| formula | system | theory | remark | impurity segregation energy at its preferred segregation site, relative to its preferred site in bulk iridium (negative if bound) [eV] |
|---|---|---|---|---|
| P segregated at the fcc Ir Σ5 (310)[001] symmetric tilt GB | 1.07 at/nm² of solute | r²SCAN | this method missed its lab check | -2.36 |